First-principles data

CGeSiSn (P3m1) was studied in rev-vdW-DF2, where its enthalpy of formation equals 0.42 eV atom⁻¹.
Within r²SCAN, CMnNb (I4̄m2) (remark: doubtful: it includes the strain energy of another functional's geometry) is found to have an enthalpy of formation of -0.15 eV atom⁻¹.
Al₂CoMn (P4/mmm) was studied in GGA-PBE, where its enthalpy of formation equals -0.45 eV atom⁻¹.
Ge₂PbSn (P3m1) was studied in r²SCAN (remark: doubtful: it includes the strain energy of another functional's geometry), where its enthalpy of formation equals 0.16 eV atom⁻¹.
Within GGA-PBEsol, clinocervantite (antimony(III,V) oxide) is found to have an enthalpy of formation of -1.49 eV atom⁻¹. As measured, Sb2O4 (phase not stated) has a formation enthalpy of -907.5 kJ/mol, or -1.568 eV/atom (298 K).
Within BLYP, BaMgO₆Ti₂ (Pmm2) (remark: doubtful: it includes the strain energy of another functional's geometry) is found to have an enthalpy of formation of -3.17 eV atom⁻¹.
ordered HgS₀.₄Se₀.₄Te₀.₂ (R3m) was studied in PET-OMat-S+D3(BJ) (machine-learned potential), where its enthalpy of formation equals -0.14 eV atom⁻¹.
Within optB88-vdW, ordered ZrNCl₀.₅Br₀.₅ (Pmm2) is found to have an enthalpy of formation of -2.05 eV atom⁻¹.
ordered Si₀.₂₅Ge₀.₇₅ (P6₃mc) was studied in r²SCAN (remark: doubtful: it includes the strain energy of another functional's geometry), where its enthalpy of formation equals 0.02 eV atom⁻¹.
BaSi₂Zn₂ (Imm2) was studied in GGA-PBE, where its enthalpy of formation equals -0.21 eV atom⁻¹.
Within r²SCAN, GeNiPd₃Si₃ (Pm) is found to have an enthalpy of formation of -0.45 eV atom⁻¹.
HfSe₄Si (P4̄m2) was studied in PW91, where its enthalpy of formation equals -0.49 eV atom⁻¹.
InP₆Sc₃Y₂ (Cm) was studied in GGA-PBE, where its enthalpy of formation equals -1.22 eV atom⁻¹.
Within PBE+rVV10L, NbO₄Ru (Cmmm) (remark: doubtful: it includes the strain energy of another functional's geometry) is found to have an enthalpy of formation of -1.89 eV atom⁻¹.
3C-carborundum (F4̄3m) was studied in r²SCAN (remark: doubtful: it includes the strain energy of another functional's geometry), where its enthalpy of formation equals -0.36 eV atom⁻¹. In experiments on SiC (F-43m), the formation enthalpy is -65.3 kJ/mol (cubic, beta, 298.15 K).
Within RPBE, Heusler AlRu₂Ti (Fm3̄m) is found to have an enthalpy of formation of -0.74 eV atom⁻¹.
Within SevenNet-l3i5 (machine-learned potential), ordered CoGe₀.₂₅Si₀.₇₅ (R3) is found to have an enthalpy of formation of -0.53 eV atom⁻¹.
Within vdW-DF-cx, AlBi2FeO6 (C2/m) is found to have an enthalpy of formation of -1.77 eV atom⁻¹.
Within LDA, vanadium mononitride (P6₃/mmc) (initial structure: NiAs type) (remark: doubtful: it includes the strain energy of another functional's geometry) is found to have an enthalpy of formation of -1.54 eV atom⁻¹. In experiments on VN (face centred cubic, Fm-3m), the formation enthalpy is -218 kJ/mol.
Within MACE-MPA-0 (machine-learned potential), O₆Pb₂SnZr (Pmm2) is found to have an enthalpy of formation of -2.05 eV atom⁻¹.
Within LDA, ordered Ga₁.₅Al₀.₅O₃ (R32) (R32-ordered, unlike-pair fraction 38%) (remark: doubtful: it includes the strain energy of another functional's geometry) is found to have an enthalpy of formation of -2.52 eV atom⁻¹.
N₄Nb₂TaTi (P3m1) was studied in LDA (remark: doubtful: it includes the strain energy of another functional's geometry), where its enthalpy of formation equals -1.62 eV atom⁻¹.
HfWO5 (Pmm2) was studied in GGA-PBEsol, where its enthalpy of formation equals -2.66 eV atom⁻¹.
ordered Ge₀.₂Si₀.₈ (R3m) was studied in GGA-PBEsol, where its enthalpy of formation equals 0.01 eV atom⁻¹.
Within LDA, sodium niobium oxide (Amm2) is found to have an enthalpy of formation of -2.89 eV atom⁻¹. When NaNbO3 (Pbcm) is measured, the formation enthalpy is -1315.9 kJ/mol (298 K).
Within GGA-PBE, AgBaIn₂Pd (I4mm) (remark: doubtful: it includes the strain energy of another functional's geometry) is found to have an enthalpy of formation of -0.41 eV atom⁻¹.
AlCr₂Se₆Ta (R3) was studied in rSCAN (remark: doubtful: it includes the strain energy of another functional's geometry), where its enthalpy of formation equals -0.76 eV atom⁻¹.
BaCaSi4 (P-3m1) was studied in GGA-PBE, where its enthalpy of formation equals -0.36 eV atom⁻¹.
Within GGA-PBE, HfNb₃O₈ (Cm) (remark: doubtful: it includes the strain energy of another functional's geometry) is found to have an enthalpy of formation of -2.68 eV atom⁻¹.
Within GGA-PBE, trilithium tantalate (Pmn2₁) is found to have an enthalpy of formation of -2.51 eV atom⁻¹.
Within SevenNet-l3i5 (machine-learned potential), N₃VZr₂ (Immm) is found to have an enthalpy of formation of -1.41 eV atom⁻¹.
ordered Sn₀.₂₅Ge₀.₇₅ (P4̄m2) was studied in revPBE, where its enthalpy of formation equals 0.04 eV atom⁻¹.